Simulation summary

MoCoRa$_{2}$O$_{6}$ in Fm-3m was studied in r2SCAN+U shifted to the HSE06 gap, where its threshold energy for direct absorption of 10 per micrometer equals 3.53 eV, its α at 589 nm (direct transitions only) equals 0.00 per μm and its ideal solar cell efficiency η (thickness L = 0.5 μm, direct absorption) equals 2.5 %.